DFT results

Crystal; Space group; Theory; Remark; E_f [eV atom⁻¹]; experiment
Pb2SnTiO6; P4/mmm; MS2; doubtful: it includes the strain energy of another functional's geometry; -2.01; -
InS; Pnma, #62; PBE; doubtful: it includes the strain energy of another functional's geometry; -0.41; InS (Pnnm): formation enthalpy -133.9 kJ/mol (298 K)